Task: estimate the DD-PBE0 on HSE06 geometries result for substitutional P on the O site in β-gallium(III) oxide (charge 0, spin 1/2, on the O site with 3 Ga at a mean 1.91 Å, about Cs symmetry, nucleus: Ga with 6 O at 1.94 to 2.08 Å, 4.51 Å from the atom with the most spin, mean of 2 alike) (remark: this charge is never the stable one).
Answer: quadrupole coupling eQVzz/h of ⁶⁹Ga 11.3 MHz and net spin on the atom (in its Voronoi cell) 0.003 electrons

Q: What does PBEsol on HSE06 geometries give for a P–vacancy defect pair (P_N–V_N) in gallium nitride (charge 0, spin 1/2, about Cs symmetry, nucleus: Ga with 4 N at 1.94 to 1.96 Å, 5.57 Å from the atom with the most spin, mean of 2 alike)?
A: The quadrupole coupling eQVzz/h of ⁶⁹Ga is 5.13 MHz and the net spin on the atom (in its Voronoi cell) is 0.006 electrons.